Simulation summary

r2SCAN gives tetragonal MnNaAs (No. 129) a mean surface energy of the equilibrium shape of 0.50 J/m², a share of the equilibrium shape on its main form of face of 46 %, a flatness of the equilibrium shape of 2.51, an elongation of the equilibrium shape of 1, a sphericity of the equilibrium shape of 0.80 and a formation energy of a 5 nm particle of -0.587 eV per atom.
r2SCAN predicts that orthorhombic Nb2Sr2SiO7 (No. 26) has a density of 5.11 g/cm³, an energy above competing phases of 32 meV/atom and a cohesive energy of 6.43 eV/atom.
r2SCAN gives the (21-31) hexagonal MoO3 surface (No. 185) a surface energy of 0.54 J/m2.
r²SCAN+rVV10 predicts that the (001) tetragonal RhLa3Te2 surface (No. 139) has a surface energy of 0.38 J/m2.
HSE06 gives orthorhombic Nb2Ba5O10 (No. 36) a calculated band gap of 4.17 eV.
G₀W₀@r²SCAN (with r²SCAN's spin-orbit coupling added) gives trigonal CdMgLi4As2Te (No. 156) a calculated least direct gap by G0W0 with spin-orbit coupling of 1.97 eV and a calculated excess of the least direct gap over the band gap by G0W0 with spin-orbit coupling of 0.00 eV.
r2SCAN gives Ir10Au22Be15 (I4/mmm) a formation energy of -0.33 eV/atom.
r2SCAN predicts that orthorhombic Au9MgRb2 (No. 25) has a shear modulus of 21 GPa and a Young's modulus of 59 GPa.